DFT results

amorphous Ga₂O₃ (a-Ga₂O₃), O atom (neighbours Ga at 1.84 Å (which has 5 O), Ga at 1.87 Å (5 O), Ga at 1.90 Å (3 O); 3.86 Å from the defect) at an O vacancy holding one H (charge 0; as H on metal; the missing O was bonded to 3 Ga; nearest metals Ga at 1.8 Å, Ga at 2.0 Å, Ga at 2.2 Å, Ga at 3.2 Å and Ga at 3.3 Å); r2SCAN (remark: a learned potential made the glass; this form is never the stable one in HSE06); net s spin on the atom (in its PAW sphere) 0.006 electrons; net p spin on the atom (in its PAW sphere) 0.040 electrons
In-Ga-Zn oxide (amorphous, 1:3:2 metal atomic ratio), In atom (neighbours O at 2.11, 2.12, 2.18, 2.19, 2.29 and 2.44 Å; nearest metal Ga at 2.97 Å; 2.44 Å from the defect) at an O vacancy (charge +1; the missing O was bonded to 1 In and 3 Ga; nearest metals Ga at 1.6 Å, Ga at 1.8 Å, Ga at 2.3 Å, In at 2.4 Å and Ga at 3.2 Å); r2SCAN (remark: a learned potential made the glass; this form is never the stable one in HSE06); net s spin on the atom (in its PAW sphere) -0.002 electrons; net p spin on the atom (in its PAW sphere) -0.002 electrons; net d spin on the atom (in its PAW sphere) 0.000 electrons
In-Ga-Zn oxide (amorphous, 1:3:6 metal atomic ratio), Ga atom (neighbours O at 1.87, 1.88 and 1.97 Å; nearest metal Ga at 2.63 Å; 1.12 Å from the defect) with the most spin in its sphere at an O vacancy (charge +1; the missing O was bonded to 2 Ga and 1 Zn; nearest metals Ga at 1.1 Å, Ga at 2.1 Å, Zn at 2.4 Å, Zn at 3.1 Å and Zn at 3.6 Å); r2SCAN (remark: a learned potential made the glass; this form is never the stable one in HSE06); net s spin on the atom (in its PAW sphere) 0.049 electrons; net p spin on the atom (in its PAW sphere) 0.082 electrons; net d spin on the atom (in its PAW sphere) 0.020 electrons
amorphous InGaZnO4 (cooled at 3 K/ps), In atom (neighbours O at 2.10, 2.11, 2.19, 2.26, 2.32 and 2.51 Å; nearest metal Ga at 3.22 Å; 4.41 Å from the defect) at interstitial H (charge 0; as H on metal; nearest metals Zn at 1.7 Å, Zn at 1.8 Å, Ga at 2.9 Å, Zn at 3.4 Å and Zn at 3.5 Å); HSE06 on r2SCAN geometries (remark: a learned potential made the glass; this form is never the stable one in HSE06); net s spin on the atom (in its PAW sphere) -0.003 electrons; net p spin on the atom (in its PAW sphere) -0.001 electrons; net d spin on the atom (in its PAW sphere) 0.003 electrons
a-In-Ga-O (cation ratio In:Ga = 1:2), H atom (neighbours Ga at 1.79 Å (which has 3 O), Ga at 2.16 Å (4 O); nearest O at 2.32 and 2.51 Å; H at 0.910 Å) at an O vacancy holding two H (charge +1; as H2; the missing O was bonded to 4 Ga; nearest metals Ga at 1.9 Å, Ga at 2.2 Å, Ga at 2.3 Å, Ga at 2.3 Å and Ga at 3.3 Å); r2SCAN (remark: a learned potential made the glass; this form is never the stable one in HSE06); net s spin on the atom (in its PAW sphere) 0.030 electrons
In-Ga-Zn oxide (amorphous, 2:1:2 metal atomic ratio), In atom (neighbours O at 2.10, 2.12, 2.12, 2.23, 2.28 and 2.46 Å; nearest metal Ga at 2.93 Å; 5.3 Å from the defect) at an O vacancy (charge +1; the missing O was bonded to 2 In and 1 Ga; nearest metals In at 1.7 Å, In at 2.1 Å, Ga at 2.1 Å, Ga at 3.2 Å and Zn at 3.4 Å); HSE06 on r2SCAN geometries (remark: a learned potential made the glass; it may ionize in a larger cell; this form is never the stable one in HSE06); net s spin on the atom (in its PAW sphere) 0.003 electrons; net p spin on the atom (in its PAW sphere) 0.001 electrons; net d spin on the atom (in its PAW sphere) 0.001 electrons
amorphous In-Ga oxide (In:Ga = 1:5), Ga atom (neighbours O at 1.88, 1.89, 1.90, 1.95 and 2.01 Å; nearest metal Ga at 2.83 Å; 4.64 Å from the defect) at interstitial H (charge 0; as a hydroxyl; nearest metals Ga at 2.1 Å, Ga at 2.4 Å, In at 2.7 Å, Ga at 2.7 Å and Ga at 3.3 Å); HSE06 on r2SCAN geometries (remark: a learned potential made the glass; this form is never the stable one in HSE06); net s spin on the atom (in its PAW sphere) 0.005 electrons; net p spin on the atom (in its PAW sphere) 0.004 electrons; net d spin on the atom (in its PAW sphere) 0.002 electrons
a-In-Zn-O (cation ratio In:Zn = 1:2), O atom (neighbours Zn at 2.05 Å (which has 4 O), In at 2.14 Å (3 O), In at 2.20 Å (6 O), In at 2.36 Å (6 O); 4.83 Å from the defect) at an O vacancy holding one H (charge 0; as H on metal; the missing O was bonded to 4 Zn; nearest metals Zn at 1.7 Å, Zn at 1.8 Å, Zn at 2.3 Å, Zn at 3.2 Å and Zn at 3.4 Å); HSE06 on r2SCAN geometries (remark: a learned potential made the glass; this form is never the stable one in HSE06); net s spin on the atom (in its PAW sphere) 0.006 electrons; net p spin on the atom (in its PAW sphere) 0.080 electrons
a-In-Zn-O (cation ratio In:Zn = 1:5), Zn atom (neighbours O at 1.95, 1.96 and 2.00 Å; nearest metal Zn at 2.69 Å; 1.85 Å from the defect) at an O vacancy (charge +1; the missing O was bonded to 4 Zn; nearest metals Zn at 1.8 Å, Zn at 1.9 Å, Zn at 2.0 Å, Zn at 2.5 Å and Zn at 3.2 Å); LAK on r2SCAN geometries (remark: a learned potential made the glass; this form is never the stable one in HSE06); net s spin on the atom (in its PAW sphere) 0.026 electrons; net p spin on the atom (in its PAW sphere) 0.034 electrons; net d spin on the atom (in its PAW sphere) 0.009 electrons
amorphous Ga-Zn oxide (Ga:Zn = 5:1), O atom (neighbours Ga at 1.90 Å (which has 5 O), Ga at 1.91 Å (4 O), Ga at 1.92 Å (4 O); 2.31 Å from the defect) at interstitial H (charge 0; as H on metal; nearest metals Ga at 2.0 Å, Ga at 2.4 Å, Ga at 2.9 Å, Ga at 3.0 Å and Ga at 3.0 Å); LAK on r2SCAN geometries (remark: a learned potential made the glass; this form is never the stable one in HSE06); net s spin on the atom (in its PAW sphere) 0.008 electrons; net p spin on the atom (in its PAW sphere) 0.071 electrons
In-Ga-Zn oxide (amorphous, 1:1:4 metal atomic ratio), Zn atom (neighbours O at 1.90, 1.92, 1.94 and 2.12 Å; nearest metal Zn at 2.66 Å; 3.96 Å from the defect) at interstitial H (charge 0; as H on metal; nearest metals Zn at 1.7 Å, Zn at 2.0 Å, Zn at 3.0 Å, Zn at 3.2 Å and In at 3.3 Å); r2SCAN (remark: a learned potential made the glass; the structure isn't a minimum in HSE06; this form is never the stable one in HSE06); net s spin on the atom (in its PAW sphere) -0.002 electrons; net p spin on the atom (in its PAW sphere) -0.001 electrons; net d spin on the atom (in its PAW sphere) 0.008 electrons
amorphous In-Ga-Zn oxide (In:Ga:Zn = 1:1:2), Zn atom (neighbours O at 1.90, 1.92, 2.00 and 2.06 Å; nearest metal Zn at 2.76 Å; 4.83 Å from the defect) at an O vacancy (charge +1; the missing O was bonded to 1 In, 1 Ga and 2 Zn; nearest metals In at 1.8 Å, Zn at 2.4 Å, Zn at 2.4 Å, Ga at 2.7 Å and Zn at 3.4 Å); r2SCAN (remark: a learned potential made the glass; this form is never the stable one in HSE06); net s spin on the atom (in its PAW sphere) 0.002 electrons; net p spin on the atom (in its PAW sphere) 0.002 electrons; net d spin on the atom (in its PAW sphere) 0.002 electrons
amorphous Ga-Zn oxide (Ga:Zn = 1:1), O atom (neighbours Ga at 1.85 Å (which has 4 O), Zn at 1.93 Å (3 O), Zn at 2.07 Å (4 O), Zn at 2.14 Å (4 O); 2.88 Å from the defect) at interstitial H (charge 0; as H on metal; nearest metals Zn at 1.7 Å, Zn at 1.9 Å, Ga at 3.1 Å, Zn at 3.4 Å and Ga at 3.6 Å); LAK on r2SCAN geometries (remark: a learned potential made the glass; the structure isn't a minimum in HSE06; this form is never the stable one in HSE06); net s spin on the atom (in its PAW sphere) 0.002 electrons; net p spin on the atom (in its PAW sphere) 0.051 electrons
a-In-Zn-O (cation ratio In:Zn = 2:1), In atom (neighbours O at 2.08, 2.10, 2.13, 2.18 and 2.23 Å; nearest metal In at 3.12 Å; 4.67 Å from the defect) at an O vacancy (charge +1; the missing O was bonded to 3 In; nearest metals In at 1.5 Å, In at 1.9 Å, In at 3.4 Å, Zn at 3.5 Å and In at 3.5 Å); HSE06 on r2SCAN geometries (remark: a learned potential made the glass; it may ionize in a larger cell; this form is never the stable one in HSE06); net s spin on the atom (in its PAW sphere) 0.004 electrons; net p spin on the atom (in its PAW sphere) 0.002 electrons; net d spin on the atom (in its PAW sphere) 0.000 electrons
In-Ga-Zn oxide (amorphous, 5:1:6 metal atomic ratio), O atom (neighbours Zn at 2.03 Å (which has 4 O), In at 2.14 Å (3 O), In at 2.17 Å (5 O), In at 2.21 Å (6 O); 3.26 Å from the defect) at an O vacancy holding one H (charge 0; as H on metal; the missing O was bonded to 2 In and 2 Zn; nearest metals In at 2.0 Å, Zn at 2.0 Å, In at 2.2 Å, Zn at 2.7 Å and Ga at 3.6 Å); LAK on r2SCAN geometries (remark: a learned potential made the glass; this form is never the stable one in HSE06); net s spin on the atom (in its PAW sphere) 0.005 electrons; net p spin on the atom (in its PAW sphere) 0.047 electrons
In-Ga-Zn oxide (amorphous, 4:2:3 metal atomic ratio), In atom (neighbours O at 2.06, 2.17, 2.18 and 2.31 Å; nearest metal Zn at 3.01 Å; 2.12 Å from the defect) with the most spin in its sphere at an O vacancy (charge +1; the missing O was bonded to 3 In and 1 Zn; nearest metals Zn at 2.0 Å, In at 2.1 Å, In at 2.5 Å, In at 3.0 Å and Zn at 3.6 Å); HSE06 on r2SCAN geometries (remark: a learned potential made the glass; it may ionize in a larger cell; this form is never the stable one in HSE06); net s spin on the atom (in its PAW sphere) 0.095 electrons; net p spin on the atom (in its PAW sphere) 0.043 electrons; net d spin on the atom (in its PAW sphere) 0.009 electrons
a-Ga-Zn-O (cation ratio Ga:Zn = 1:2), Zn atom (neighbours O at 1.95, 1.98, 2.01 and 2.06 Å; H at 1.81 Å; nearest metal Ga at 2.89 Å; 1.81 Å from the defect) at interstitial H (charge 0; as H on metal; nearest metals Zn at 1.8 Å, Zn at 2.3 Å, Zn at 2.4 Å, Ga at 2.7 Å and Ga at 2.8 Å); HSE06 on r2SCAN geometries (remark: a learned potential made the glass; the structure isn't a minimum in HSE06; this form is never the stable one in HSE06); net s spin on the atom (in its PAW sphere) -0.005 electrons; net p spin on the atom (in its PAW sphere) 0.006 electrons; net d spin on the atom (in its PAW sphere) 0.040 electrons
In-Ga-Zn oxide (amorphous, 3:1:2 metal atomic ratio), In atom (neighbours O at 2.12, 2.12, 2.12, 2.22, 2.22 and 2.33 Å; nearest metal Ga at 3.03 Å; 4.39 Å from the defect) at an O vacancy (charge +1; the missing O was bonded to 2 In, 1 Ga and 1 Zn; nearest metals Ga at 1.8 Å, In at 2.2 Å, In at 2.6 Å, Zn at 2.7 Å and Ga at 3.7 Å); r2SCAN (remark: a learned potential made the glass; it may ionize in a larger cell; this form is never the stable one in HSE06); net s spin on the atom (in its PAW sphere) 0.005 electrons; net p spin on the atom (in its PAW sphere) 0.001 electrons; net d spin on the atom (in its PAW sphere) 0.000 electrons
amorphous In-Ga-Zn oxide (In:Ga:Zn = 1:4:1), Ga atom (neighbours O at 1.84, 1.85, 1.89 and 1.95 Å; nearest metal Zn at 3.09 Å; 2.03 Å from the defect) at an O vacancy (charge +1; the missing O was bonded to 3 Ga; nearest metals Ga at 1.8 Å, Ga at 2.0 Å, Ga at 2.2 Å, Ga at 3.1 Å and Zn at 3.1 Å); HSE06 on r2SCAN geometries (remark: a learned potential made the glass; it may ionize in a larger cell; this form is never the stable one in HSE06); net s spin on the atom (in its PAW sphere) 0.008 electrons; net p spin on the atom (in its PAW sphere) 0.005 electrons; net d spin on the atom (in its PAW sphere) 0.003 electrons
In-Ga-Zn oxide (amorphous, 1:2:1 metal atomic ratio), In atom (neighbours O at 2.10, 2.10, 2.11, 2.16 and 2.28 Å; nearest metal Zn at 2.91 Å; 2.39 Å from the defect) at an O vacancy (charge +1; the missing O was bonded to 1 In, 2 Ga and 1 Zn; nearest metals Ga at 1.8 Å, In at 2.4 Å, Ga at 2.4 Å, Zn at 2.4 Å and Ga at 3.5 Å); r2SCAN (remark: a learned potential made the glass; this form is never the stable one in HSE06); net s spin on the atom (in its PAW sphere) 0.004 electrons; net p spin on the atom (in its PAW sphere) 0.004 electrons; net d spin on the atom (in its PAW sphere) 0.004 electrons
In-Ga-Zn oxide (amorphous, 3:2:1 metal atomic ratio), O atom (neighbours Ga at 1.85 Å (which has 3 O), In at 2.10 Å (5 O), In at 2.14 Å (5 O); 2.1 Å from the defect) at an O vacancy (charge +1; the missing O was bonded to 3 In and 1 Ga; nearest metals Ga at 1.5 Å, In at 1.9 Å, In at 2.3 Å, In at 2.9 Å and Ga at 3.7 Å); HSE06 on r2SCAN geometries (remark: a learned potential made the glass; this form is never the stable one in HSE06); net s spin on the atom (in its PAW sphere) 0.006 electrons; net p spin on the atom (in its PAW sphere) 0.050 electrons
a-Ga-Zn-O (cation ratio Ga:Zn = 1:5), Zn atom (neighbours O at 1.93, 1.95, 1.96 and 2.00 Å; nearest metal Ga at 2.96 Å; 2.84 Å from the defect) at an O vacancy (charge +1; the missing O was bonded to 1 Ga and 2 Zn; nearest metals Ga at 1.8 Å, Zn at 1.9 Å, Zn at 2.6 Å, Zn at 2.8 Å and Zn at 2.9 Å); r2SCAN (remark: a learned potential made the glass; this form is never the stable one in HSE06); net s spin on the atom (in its PAW sphere) -0.002 electrons; net p spin on the atom (in its PAW sphere) -0.002 electrons; net d spin on the atom (in its PAW sphere) 0.002 electrons